DFT results

orthorhombic Sc$_{3}$Pt$_{4}$Sn$_{4}$ (Immm) by r²SCAN -> shortest Pt–Sn distance 2.62 Å, shortest Sc–Sn distance 3.03 Å
SmTiGe (I4/mmm) by r²SCAN -> shortest Ti–Ge distance 2.78 Å, shortest Sm–Ge distance 3.03 Å
hexagonal YMgTl (P$\bar{6}$2m) by r²SCAN -> shortest Mg–Tl distance 2.91 Å, shortest Y–Tl distance 3.22 Å
tetragonal Ni$_{5}$Zn$_{2}$Sn (I4/mmm) by r²SCAN -> shortest Ni–Zn distance 2.46 Å, shortest Ni–Ni distance 2.59 Å, shortest Ni–Sn distance 2.59 Å
cubic CaAl$_{7}$ (Fm$\bar{3}$m) by r²SCAN -> shortest Al–Al distance 2.93 Å, shortest Ca–Al distance 2.93 Å
rhombohedral La$_{2}$MgNi$_{9}$ (R3m) by r²SCAN -> shortest Ni–Ni distance 2.42 Å, shortest Mg–Ni distance 2.83 Å, shortest La–Ni distance 2.87 Å
orthorhombic LaB (Cmcm) by r2SCAN+rVV10 -> shortest B–B distance 1.68 Å, shortest La–B distance 2.77 Å
Cs3OsN3 (P63/m) by r2SCAN+rVV10 -> shortest Os–N distance 1.76 Å, shortest Cs–N distance 3.15 Å